First-principles data

We ran r²SCAN with a full core hole on an O atom (of a hydroxyl; neighbours Ga at 1.90 Å (which has 4 O), Ga at 2.15 Å (6 O), In at 2.59 Å (5 O); H at 0.986 Å; 0.99 Å from the defect) at interstitial H (charge +1; as a hydroxyl; nearest metals Ga at 2.3 Å, Ga at 2.7 Å, In at 2.7 Å, Ga at 2.8 Å and Ga at 2.9 Å) in amorphous In-Ga-O with In:Ga = 1:2 (1 eV broadening, energy scale calibrated to ZnO's measured peak) (remark: such values missed their lab check; a learned potential made the glass; includes a lasting rearrangement of the glass) and found that its E_onset (O K-edge, σ = 0.25 Mb) is 533.58 eV, its center of mass of the O K-edge XAS spectrum between 528 and 548 eV is 539.66 eV, its X-ray absorption peak energy Ep (O K edge, 1st of 2 peaks) is 535.1 eV and its O K-edge NEXAFS peak energy (2nd peak out of 2) is 540.2 eV. When the band of the Si-H stretch of SiH bonded to three Si (one mode per cell) at the reacting site after the step GeH3CH3(g) → GeH2CH3* + H* (at the two atoms of one dimer (bare Si and bare Si)) on clean Si(001)-(2×1) surface (2.4 nm² cell) is calculated with PBEsol (remark: not checked against measurements; the product may have lower forms), the absolute IR intensity A per cell (E-field perpendicular to the surface) is 10 km/mol. When Zn-segregated Ru(0001)/TaN(0001) coincidence interface, with TaN in the WC prototype and Ta-terminated (one solute atom per 1.01 nm², matched at 16:13 surface cells, rotated by 13.9°, TaN strained by 2.2% and 2.2%) is calculated with r2SCAN (remark: not checked against measurements; an idealized interface, with no sites tried inside the TaN; the host has moments that may be an artifact; the conductor would break within itself first), the ΔE_seg (free surface) for a solute moving from a bulk Ru substitutional site onto the TaN fracture surface, negative if bound is -1.25 eV. We ran r2SCAN on O-substituted 4H-SiC (P63mc, 2.78% of Si atoms replaced, dopant density 1.3×10²¹ cm⁻³) (periodic array of neutral dopants, site beside 4 C (hexagonal), at the undoped r2SCAN lattice, site symmetry m, no spin-orbit coupling) (remark: not checked against measurements) and found that its computed host Eg without dopants is 2.605 eV. When the elementary step Co(CO)(NO)* → Co(NO)* + CO* on CoAl(110) (Al/Co termination) precovered with 11.0 O per nm² (0.91 nm² cell) is calculated with rev-vdW-DF2 (remark: this method puts whole depositions too far uphill; the surface itself rearranges; the layer rearranges into a higher form than its reference, and a lower one may exist), the reaction energy for separately adsorbed reactants and products is -0.45 eV. When Mn on Zr's site in monoclinic ZrO2 (space group P21/c) (charge +1, spin 2, about C1 symmetry, nucleus: Zr with 7 O at 2.04 to 2.28 Å, 3.14 Å from the atom with the most spin) is calculated with PBEsol on HSE06 geometries (remark: hardly checked against measurements for such a metal; the isotropic part is numerically unsure by about 3 MHz; the isotropic part lacks core polarization), the ⁹¹Zr Fermi contact term A_iso is -3.98 MHz. We ran r²SCAN on HSE06 geometries on Mn in an interstitial position in diamond-cubic Ge (space group No. 227) (at the measured lattice, charge +2, spin 5/2, about Td symmetry) and found that its combined contribution of all germanium atoms to the net spin magnetisation is 0.82 electrons and its combined contribution of all manganese atoms to the net spin magnetisation is 4.18 electrons. When an O atom (bonded to 3 In and 1 Ga at 1.96 to 2.26 Å) in amorphous InGaZnO4 (cooled at 3 K/ps) (defect-free, quenched sample 6) is calculated with r²SCAN with semicore states (remark: such values missed their lab check; a learned potential made the glass), the electric quadrupole coupling constant C_Q of the O-17 nucleus is 3.52 MHz. When a Zn dopant on a Ge site in argutite (GeO2) (net spin 1 μB at charge -1 and 0 μB at charge -2) is calculated with r2SCAN (remark: from an extrapolated curve; such barriers missed their lab check, and real ones can be far lower), the Eb,p (classical, CC diagram, q = -2 before capture) is 0.00 eV. When a defect pair of a Nb dopant on a Hf site and a C dopant on an O site in baddeleyite-type HfO2 (in its lowest form at each charge) is calculated with DD-r²SCAN (remark: not checked against measurements), the lowest diagonal component of the elastic dipole tensor in its principal axes, for charge state -1 and a Fermi level at the valence band edge (positive if it swells the crystal) is -0.4 eV, the middle eigenvalue of the elastic dipole tensor, charge state -1, EF at the valence band maximum (positive for lattice expansion) is 2.6 eV and the highest principal component of the elastic dipole tensor, P_max (charge state -1, Fermi level at the valence band maximum, positive for expansion of the host) is 6.6 eV. We ran PBEsol on Ca at the coincidence interface of Cu(111) with bcc Ta(110) (one solute atom per 0.78 nm², matched at 14:10 surface cells, rotated by 10.2°, Ta strained by 3.1% and -2.7%) (remark: not checked against measurements; an idealized interface, with no sites tried inside the Ta) and found that its segregation energy at the most stable site, relative to a substitutional site in bulk Cu (negative = favorable segregation) is -0.46 eV. When gaseous Ca(C13H22N)2 (C13H22N has SMILES Cc1c(C)c(CCN(C)C)[c-](C)c1C) (from the crystal with space group R-3c, 6 formula units per primitive cell, hypothetical packing copied from the Ba analogue) is calculated with rev-vdW-DF2, the dipole moment magnitude is 4.63 D, the ⟨Ca–C⟩ is 2.707 Å and the ⟨Ca–N⟩ is 2.734 Å. We ran RPBE//r²SCAN+rVV10 on the reaction AsH3(g) → AsH2* + H* (dissociative adsorption; AsH2 goes to the Si atom and H to the Ge atom) at the two atoms of one dimer (bare Si and bare Ge) on clean Si0.5Ge0.5(001)-2×1, strained to the lattice of Si (−2.0%) (2.36 nm² cell) (remark: r2SCAN+rVV10 missed its lab check on barriers; one random arrangement of the alloy) and found that its transition-state energy relative to the adsorbed state is 0.70 eV, its apparent activation energy (TS relative to the separated reactants) is 0.34 eV and its reverse reaction barrier is 1.58 eV. We ran G0W0@r²SCAN + r²SCAN relaxation energies on a Ba dopant on a B site in cubic BAs (remark: not converged with the cell's size; not checked against measurements) and found that its donor level (+/0) above Ev is 0.54 eV and its acceptor level (0/−) above Ev is 1.15 eV. We ran RPBE on rescaled r²SCAN geometries on a self-supporting film (orientation (001), thickness 0.59 nm) of As1 Ta1 (space group No. 109) (4 atomic layers, unlike faces with the top one Ta-terminated, with 8.4 O atoms/nm² adsorbed in an ordered layer on the top face, 300 K, current along the more conductive in-plane <100> axis) (remark: not checked against measurements) and found that its G_ball/W is 4.13 G₀/nm, its specific ballistic conductance Gb/A is 0.541 ×10¹⁵ S/m², its area-normalized ballistic conductance relative to bulk is 13.4, its conductivity normalised by its bulk value at the same constant τ is 14.6 and its ballistic conductance normalized to the clean-film value in the same crystallographic direction is 1.24. When a Ce dopant on an Al site in ordered Sc0.125Al0.875N (space group No. 8) (an ordered alloy, on the 2a site with 4 N neighbours at a mean 1.91 Å) is calculated with DD-RSH-CAM (remark: this charge state isn't settled), the r_min(Ce–N), charge state q = +2 is 2.08 Å, the Ce off-site displacement, q = +2 is 0.15 Å, the r_min(Ce–N), charge state q = +1 is 2.12 Å, the Ce off-site displacement, q = +1 is 0.04 Å, the r_min(Ce–N), charge state q = 0 is 2.23 Å and the Ce off-site displacement, q = 0 is 0.03 Å.